DFT results

Crystal, Symmetry, Functional, Formation energy [eV/atom], experimental value
cubic Tl₂O₃, -, vdW-DF-cx, -0.7, "formation enthalpy -394.6 kJ/mol, or -0.818 eV/atom (Mn2O3 type (D5_3), 298 K)"
Ni₃Sn₄, No. 12, RPBE, -0.2, formation enthalpy -168 kJ/mol (298 K)